First-principles data

formula & method & remark & valence band discontinuity (hole barrier) [eV] \\
\hline
a-B₂Hf₂O₇/GaN & r2SCAN with hybrid band edges & a learned potential made the glass & 1.37 \\